We ran r2SCAN and HSE06 on Sc2Cu2O5 in Pna21, no. 33 and found that its static dielectric constant κ is 14.5.
When In2Ca3As4 in Pnnm, no. 58 (at 300 kelvin) is calculated with r2SCAN+rVV10, the κ_L,a is 1.4 W m⁻¹ K⁻¹, the lattice thermal conductivity along the b axis is 1.5 W m⁻¹ K⁻¹ and the lattice thermal conductivity along the c axis is 3.0 W m⁻¹ K⁻¹.